* Pt-In compound Pt₂In₃ (P-3m1, #164), Ga dopant on a Pt site, 1 in 12: rMS-RPBEl DOS within ~0.4 eV of E_F 0.247 states/eV per atom
* Na2PdH4 (I4/mmm), (101) surface, 12.3 Å film: r2SCAN IP 5.1 eV